| Formula | Symmetry | Case | Functional | Remark | Result | measured |
|---|---|---|---|---|---|---|
| HfNb4C5 | I4/mmm | - | PBEsol | - | calculated bandgap energy 0.00 eV | - |
| YSF | P213 | - | r2SCAN | - | crystallographic density Dx 4.10 g/cm^3; energy relative to the most stable decomposition products 28 meV/atom; cohesive energy per atom 5.96 eV per atom | YSF (hexagonal β, P63/mmc): density = 3.97 g/cm³ (X-ray density) |
| V11S21 | R-3 | - | r2SCAN | the magnetic order is undecided | largest atomic magnetic moment 1.82 μB; Js 0.22 T; unsigned degree of spin polarisation at EF 100 %; energetic preference for ferromagnetism over the lowest-lying alternative ordering -1 meV per magnetic atom | - |
| ScRhZrRuTe2 (11-20) surface | R3m | - | r2SCAN | on (11−20), C next to Ru and Zr, H to Ru and Sc | r2SCAN dissociative adsorption energy of CH4 (adjacent fragments) -0.42 eV | - |
| SrCa3Y2Hf8Cu3Te6 | I4/mmm | compare: mixture | PBEsol against the same mixture relaxed again | - | PBEsol energy relative to the mixture of competing phases 31 meV/atom | - |
| Ta2FeNiGe2 | Pmn21 | - | r2SCAN | - | magnetic moment 0.00 μ_B/atom | - |
| PdCd4 | I4/m | - | r²SCAN+rVV10 | - | average surface energy of the equilibrium crystal shape 0.92 J m⁻²; Wulff shape flatness 1; Wulff shape elongation 1.02; Wulff shape sphericity Ψ 0.92; formation energy of a 5 nm nanoparticle -0.068 eV per atom | - |
| LaOs2B2 (111) surface | Fddd | - | r2SCAN | - | electron work function 2.97 eV | - |